Simulation summary

rev-vdW-DF2 predicts that Ir substituted for one Si atom 0.3 Å below the Si-terminated C49-TiSi2(021) surface (a < c < b setting) (remark: the real surface would probably be partly covered by its own adatoms) has a height of Ir relative to the top atomic plane of the clean surface of -0.54 Å, an Ir offset from the lattice site of 0.63 Å, an Ir–Si NN distance of 2.49 Å, an Ir–Ti NN distance of 2.55 Å, a q_Bader(Ir) of -1.27 e and a maximum atomic displacement d_max in the host of 0.32 Å. rev-vdW-DF2 gives Ir substituting for one Ti atom in the first layer of the Ti(0001) surface (remark: magnetic, but relaxed without spin) a height of Ir relative to the top atomic plane of the clean surface of -0.36 Å, an Ir offset from the lattice site of 0.60 Å, an Ir–Ti NN distance of 2.51 Å, a q_Bader(Ir) of -2.12 e and a maximum atomic displacement d_max in the host of 0.20 Å. rev-vdW-DF2 predicts that Ir in place of one Ru atom 0.7 Å below the Ru(10-10) surface has a height of Ir relative to the top atomic plane of the clean surface of -0.65 Å, an Ir offset from the lattice site of 0.04 Å, an Ir–Ru NN distance of 2.63 Å, a q_Bader(Ir) of -0.38 e and a maximum atomic displacement d_max in the host of 0.02 Å.